Simulation summary

Formula; System; Method; Remark; Sc segregation energy relative to the central layer of the film, negative for favorable segregation [eV per Sc]
slab model of the orthorhombic Pca21 ZrO₂ (100) surface (free-standing, 6 cation layers); polarization axis c, 1×2 in-plane supercell, no surface passivation, 2 Zr replaced by Sc plus 1 O vacancy per 51 Å², substitution in the cation layer nearest the surface; r²SCAN on r²SCAN+rVV10 geometries; "the same calculation in r2SCAN+rVV10 missed its lab check; the doped film is only metastable; includes a rearrangement of a face with the dopants in the middle"; -0.497
T-phase (P42/nmc) Hf₀.₅Zr₀.₅O₂ (101) film with 6 layers of metal ions and vacuum on both sides; hkl in the 3.6 × 3.6 × 5.2 Å setting, alternating-plane Hf/Zr ordering, unpassivated, 2 Sc-substituted Hf sites and 1 O vacancy per 45 Å² cell, dopants in the second cation layer; one-shot HSE06 on r²SCAN+rVV10 orbitals and geometries; "the same calculation in r2SCAN+rVV10 missed its lab check; the doped film is only metastable; the doped film is only metastable with the dopants in the middle; includes a rearrangement of a face with the dopants in the middle"; -0.518